Computed values

When OH/H$_{2}$O-terminated GaN(0001) (3:1, one ligand on every top Ga) after HCl adsorption at 1.9 nm⁻² (simulation cell with a 1.05 nm² cross-section parallel to the surface) is calculated with r2SCAN+rVV10 (remark: a rebuilt layer, which a real surface needn't reach; from a provisional projection; the polar slab has an unscreened field; the starting surface has a lower form), the mean H-N ICOHP (added H bonded to 1 N) is -9.53 eV and the mean H-N bond order ICOBI (added H bonded to 1 N) is 0.85. We ran r2SCAN+rVV10 on an unsupported (112) thin film of I41/amd anatase TiO$_{2}$ with a thickness of 6 metal-atom layers (1 NH$_{3}$(ads) per side per cell, cell area 29 Å²) (remark: not checked against measurements) and found that its spacing between cation layers 1 and 2 (counted from the surface, mean of both faces) is 2.287 Å, its spacing between cation layers 2 and 3 (counted from the surface, mean of both faces) is 2.324 Å and its spacing between cation layers 3 and 4 (counted from the surface, mean of both faces) is 2.317 Å. When SiHFClBr⁺ → F⁺ + SiHClBr in the gas phase is calculated with ωB97M-V//ωB97X-D3(BJ) (remark: not checked against measurements), the dissociation energy at 0 K is 13.10 eV. We ran ωB97M-V//r2SCAN+rVV10 with a CCSD(T) cluster correction on the reaction N-H* + EtI → N-C2H5* + HI (EtI = iodoethane) on a-Si$_{3}$N$_{4}$ with 4.3 NH$_{2}$/nm² and 4.3 NH/nm² (cell footprint 1.16 nm²) (remark: r2SCAN+rVV10 missed its lab check on barriers; its edge-sharing tetrahedra may be unusually reactive; one patch of a glass that a learned potential made; the slab has a lower form) and found that its transition-state energy (relative to the separated reactants) is 0.87 eV. When polar orthorhombic ZrO$_{2}$ (space group 29) with cation-site Er at 6.25% and compensating O vacancies on 1.56% of the O sublattice (cell relaxed to zero stress, single Zr$_{30}$Er$_{2}$O$_{63}$ SQS, all units switched together via the tetragonal structure) is calculated with DFT (LDA) (remark: not checked against measurements), the switching barrier is 25.9 meV per formula unit, the energy of the reversed state relative to the start, with the dopants left in place is 11.1 meV per formula unit and the spontaneous polarization (half the charge switched along c) is 50.6 μC/cm². When a Ga atom (bonded to 5 O at 1.90 to 2.17 Å) in a-InGaZnO$_{4}$ (low density, 4.75 g/cc) (sample 5, generated by quenching, no defect introduced) is calculated with r2SCAN with semicore states (remark: such values missed their lab check; a learned potential made the glass), the quadrupole coupling C_Q of ⁷¹Ga is -17.2 MHz. When the recoil ejection of OH from the surface of α-cristobalite SiO2(101) with 4.9 single silanols per nm² (OH recoiling as a unit along the outward normal, bound to the surface by 1 O–Si bond, its O initially 0.18 Å below the uppermost atom, 1.63 nm² supercell at 0 K) is calculated with DFT-r2SCAN (remark: not checked against measurements), the frozen-atom removal energy (to take neutral OH far away with every atom frozen) is 6.15 eV. We ran transition-state theory on r2SCAN+rVV10 on AlCl3 adsorbed on a full inhibitor layer of butanethiol (bound by BuSH → C4H9S* + ½ H2; 6.1 per nm²), less one molecule per cell, on bare (111) face of copper (supercell area 1.48 nm², p$_{gas}$ = 10 Pa) (remark: not checked against measurements; the adsorbed precursor has a lower state, perhaps behind a barrier; with estimated vibrations) and found that its log10 of the equilibrium fractional coverage by the intact molecule, ignoring reactions (250 °C) is -7.3. When F on O's site next to interstitial H in HfZrO4 (Pc) (an ordered alloy, in its lowest form at each charge) is calculated with DFT-HSE06 (remark: the pair may not be bound; it may have changed its form; not checked against measurements), the transition level above the valence band top at -2% biaxial strain in the (001) plane (+2/0) is 3.739 eV. When WSi2 (I4/mmm) (C11b structure, under a constant hydrostatic pressure of 4 GPa, in tension along [100], other stresses relaxed, stress and strain counted from the hydrostatic state) is calculated with RPBE (remark: not checked against measurements; in r2SCAN an instability sets in before the peak), the ideal tensile strength (first peak of the true stress) is 35.6 GPa and the engineering tensile strain at the peak stress is 14.3 %. When the ligand transfer F* + TiCl4 → Cl* + TiFCl3, which hands Cl to the added Hf atom (originally bonded to 6 F) on HfF4(100) with one added HfF4 unit (1.52 nm² cell) is calculated with r2SCAN+rVV10 (remark: this method missed its lab check on barriers; a higher saddle may lie on the way), the activation barrier (from the adsorbed state) is 0.17 eV, the transition-state energy (relative to the separated reactants) is -0.98 eV, the reverse barrier (from the adsorbed products) is 0.06 eV and the overall barrier (largest rise from any state to a later one, desorption included) is 1.20 eV. When a surface Ru atom (bonded to 9 Ru, and to Ru of the adsorbate; level with the adsorbate-free surface's top heavy atom; one of 2 alike) beside reacted (benzene)(1,3-cyclohexadiene)ruthenium (split into C12H13Ru (on Ru) and H (on Ru)) on adsorbate-free Ru (0001) facet (at a coverage of 0.99/nm²) is calculated with PBEsol ΔSCF on r2SCAN+rVV10 geometries (remark: its lab check passed, but had no case like this; other products may be lower), the core-level Ru 3d5/2 binding energy (from the Fermi level, calibrated to one measured line) is 279.68 eV and the core-level Ru 3d5/2 binding-energy shift (relative to the substrate's own line) is -0.31 eV. When Ce-doped ZrO$_{2}$ in the polar Pca2₁ phase, 12.5% of cation sites, with the dopants aggregated on neighbouring sites (Zr$_{28}$Ce$_{4}$O$_{64}$ periodic cell, no epitaxial constraint, relaxed lattice) is calculated with r2SCAN+rVV10 (remark: not checked against measurements), the mean optical permittivity is 5.30. When AlCl/Rh(211) (1.07 nm² of surface per periodic cell) is calculated with RPBE//rev-vdW-DF2 (remark: not checked against measurements), the mean adsorption energy per adsorbate (negative if bound) (13.1 per nm²) is -2.39 eV. We ran scalar-relativistic r2SCAN on a single gas-phase pair of neutral P and As atoms (most stable electronic state found) and found that its energy of the next electron configuration found above the lowest (0.3 Å apart) is 0.56 eV, its energy of the next electron configuration found above the lowest (0.35 Å apart) is 0.13 eV, its energy of the next electron configuration found above the lowest (0.5 Å apart) is 0.74 eV, its energy of the next electron configuration found above the lowest (0.6 Å apart) is 0.07 eV and its energy of the next electron configuration found above the lowest (0.7 Å apart) is 0.81 eV. We ran ωB97X-D3(BJ) on gaseous RhCp(CO)(PF3)⁺ (doublet, cation of: carbonyl(cyclopentadienyl)(trifluorophosphine)rhodium) and found that its shortest Rh-C distance (center to ligand) is 1.952 Å, its longest Rh-C distance (center to ligand) is 2.254 Å, its Rh-P distance is 2.226 Å, its C-Rh-Cp angle is 130 degrees, its C-Rh-P angle is 96 degrees and its Cp-Rh-P angle is 128 degrees.